formula & symmetry & case & measured & functional & result \\
\hline
KSnO(AsO$_{4}$) & Pna2$_{1}$, No. 33 & - & - & HSE & calculated lowest direct bandgap 4.27 eV \\
stannite-type Cu$_{2}$HgSnSe$_{4}$ & - & - & density = 6.531 g/cm³ (stannite, 300 K, X-ray) & r2SCAN+rVV10 & density ρ 6.51 g/cm^3; decomposition energy ΔE$_{d}$ (compound minus competing phases) 6 meV/atom; cohesive energy 3.23 eV per atom; density of states at the Fermi level 0.01 per eV per atom \\
Cu$_{2}$InAlSeS$_{3}$ & P1, No. 1 & (1$\bar{1}$0) facet & - & r2SCAN+rVV10 & E$_{surf}$ 0.67 J/m2 \\
ullmannite nickel antimonide sulfide & - & - & density = 6.65 g/cm³ (ullmannite, specific gravity of mineral) & r2SCAN+rVV10 & density ρ 6.85 g/cm^3; decomposition energy ΔE$_{d}$ (compound minus competing phases) -25 meV/atom; cohesive energy 3.97 eV per atom; density of states at the Fermi level 0.40 per eV per atom \\